fluorite-type CoSi2 (Fm-3m), -1.6% biaxial strain in the (001) plane; vdW-DF2; theoretical band gap 0.00 eV
InGa2N3 (Cm); HSE06@PBE; theoretical band gap 1.65 eV
HfZrTi2S8 (Cmm2); LDA+U; theoretical band gap 0.15 eV
ScGaAl2O6 (R3); PBE; theoretical band gap 4.67 eV
BaAl2SnO6 (R32), at a pressure of 5 GPa; LAK; theoretical band gap 0.97 eV
ordered Sn1.5Ge1.5N4 (Pm); HSE06@PBE; theoretical band gap 1.74 eV
BaFCl (F-43m), at a pressure of 8 GPa; PBE; theoretical band gap 6.55 eV
FePtNi6 (P4/mmm), +1.12% shear strain between [100] and [001]; r2SCAN; theoretical band gap 0.00 eV
InGaP2 (R-3m); LDA; theoretical band gap 0.00 eV [measured: InGaP2 (phase not stated): band gap 1.8 eV]
TiSi (Cmmm); TPSS; theoretical band gap 0.00 eV [measured: TiSi (Pnma): band gap 0 eV (metallic, no gap)]
AgInBr2 (P-3m1), (0001)-plane biaxial strain: +3%; PBE; theoretical band gap 1.28 eV
ordered W0.5Mo0.5S1.25Se0.75, free-standing 2D crystal; HSE06@PBE; theoretical band gap 2.12 eV
L12 MnPt3, magnetic moments reversed on every other (001) plane; PBEsol; theoretical band gap 0.00 eV
Hf2ZrS6 (C2/m), -1.5% biaxial strain in the (001) plane; PBE0@PBE; theoretical band gap 2.21 eV
CdSiSb2 (P4/mmm), on the lattice of CuSiSb2; rSCAN; theoretical band gap 0.00 eV
LaLuAl2O6 (R32); HSE06@PBE; theoretical band gap 7.06 eV
CoFe (R-3m), under uniaxial strain of +1.5% in the [0001] direction; r2SCAN; theoretical band gap 0.00 eV [measured: unstrained CoFe (phase not stated): band gap 0 eV (metallic, no gap)]
InGa3Al2As6 (C2), shear strain of +5.4% between the [001] and [010] directions; HSE06@PBE; theoretical band gap 0.92 eV
ZnSnPAs (I212121), (001)-plane biaxial strain: +2%; PBE+D3 (remark: doubtful: so small a gap may close between the k-points); theoretical band gap 0.02 eV
ordered Hf0.25Zr0.5Ti0.25O2 (Pmm2); PBE; theoretical band gap 2.30 eV
TaMoSe2Te2 (P3m1), (0001)-plane biaxial strain: +1.2%; rev-vdW-DF2; theoretical band gap 0.00 eV
HgZnSiS4 (I-4), fixed HgZnSiSe4 cell; HSE06; theoretical band gap 2.17 eV
HfNbCN (R3m); WC; theoretical band gap 0.00 eV
Ba3HfZr2O9 (Cmmm), (001)-plane biaxial strain: -1.5%; PBE; theoretical band gap 3.24 eV